PBEsol run on Er2Ni2Sn in #71, using the Y2Ni2Sn cell parameters finished: net magnetic moment μ = 1.0 μB per atom
PBEsol run on Sr2SeF2 in #139 finished: isotropic shear modulus μ (Hill approximation) = 24.82 GPa, Young's modulus E in the Hill approximation = 64.70 GPa, elastic tensor component C11 = 115.5 GPa, elastic tensor component C12 = 20.21 GPa, elastic tensor component C13 = 30.21 GPa